a single Pd adatom on Ru(0001), with a full layer of H in fcc hollows was studied in r2SCAN+rVV10 (remark: this method missed its lab check on metal adatoms), where its atomic adsorption energy with respect to the isolated atom (negative means binding) equals -3.396 eV. Within DFT (PBEsol), a single Hf adatom on Mg(0001) (remark: the same calculation in r2SCAN+rVV10 missed its lab check on metal adatoms; a lower site may have been missed; the adatom is partly embedded, or the surface buckles under it) is found to have an atomic adsorption energy with respect to the isolated atom (negative means binding) of -2.960 eV.